First-principles data

When a (0001)-oriented surface of Mg3YZn3 (space group P63/m, hexagonal) (6.8 Å film) is calculated with DFT-PBEsol, the DOS near E_F (about ±0.2 eV) is 0.698 states/eV per atom. We ran r²SCAN+D3(BJ) on a sheet of NbW4S10 (space group Cm, monoclinic) (2 layers) and found that its average distance from each atom to its closest neighbor is 2.406 Å, its height difference Δz between the highest and lowest atoms is 9.223 Å and its average interlayer spacing is 6.085 Å. We ran DFT-HSE06 on the (10-10) surface of Ni2AuCuSn4 (space group P-3m1) (10.5 Å film) and found that its DOS near E_F (about ±0.2 eV) is 0.424 states/eV per atom. We ran PBEsol+DMFT on TaNb2VN4 (space group P-6m2, hexagonal) and found that its largest persistent d-electron local moment in the paramagnet is 0.000 Bohr magnetons and its largest instantaneous d-electron local moment is 1.684 Bohr magnetons. When a (100)-oriented surface of ordered Sr0.2Ca0.8S (space group C2/m, monoclinic) (5.8 Å film) is calculated with mTASK, the ionisation energy is 3.9 eV. We ran DFT-r2SCAN on ordered Y4Te0.5Se0.5S4 (space group P-1, triclinic) and found that its ρ is 4.314 g/cm^3, its average distance from each atom to its closest neighbor is 2.727 Å, its a-axis lattice constant is 6.985 Å, its lattice constant b is 7.946 Å, its c lattice constant is 8.875 Å and its avg. distance from Se to its 6 NNs is 2.907 Å. When the point defect Sb_{Y}^{×} (next to 1 Ge, 2 Sb and 3 Se) in Y6Ge2SbSe3 (space group P-1, triclinic) (36-atom cell) is calculated with DFT-r2SCAN, the DOS near E_F (about ±0.4 eV) is 0.210 states/eV per atom. When a (11-20)-oriented surface of Mg2BiN (space group R-3m, rhombohedral) (9.9 Å film) is calculated with DFT-HSE06 (remark: doubtful: it includes the strain energy of another functional's geometry), the γ_surf is 1.1 J/m^2. We ran DFT-HSE06 on ordered Al0.1In0.3Ga0.6P (space group P1, triclinic) and found that its formation energy is -0.5 eV per atom. When Cs2AgAuCl4F2 (space group Fmmm, orthorhombic) is calculated with OFR2 (remark: doubtful: it includes the strain energy of another functional's geometry), the formation energy is -1.4 eV per atom. We ran DFT (LDA) on Te substituting for Sb (site 2 of 4) in In5AlAs2Sb4 (space group P1) (1 in 12) (remark: doubtful: it includes the strain energy of another functional's geometry) and found that its substitution energy is -0.2 eV. When a (110)-oriented surface of Sc3Zn2Ga (space group P4/mmm, tetragonal) (7.0 Å film) is calculated with vdW-DF3-opt1, the DOS near E_F (about ±0.2 eV) is 1.005 states/eV per atom. When MgCdSSe (space group Pm) is calculated with DFT-r2SCAN, the m_e* is 0.20 m_e. We ran DFT (LDA) on Ir3Rh3Pt2Al8 (space group Fmm2, orthorhombic) (remark: doubtful: it includes the strain energy of another functional's geometry) and found that its enthalpy of mixing ΔH_mix from the Pmmm end members Rh3PtAl4 and Ir3PtAl4 is 1.610 meV per atom. We ran DD-PBE0 on ordered Al0.75Ga0.25SI (space group Cm, monoclinic) and found that its calculated band-gap energy is 2.8 eV. When a (110)-oriented surface of Cr3Pd2 (space group I4/mmm, tetragonal) (7.8 Å film) is calculated with DFT-PBEsol (remark: doubtful: the cells may be in different spin or electronic states, so their differences needn't come from the stated change), the E_vac − E_F is 4.9 eV.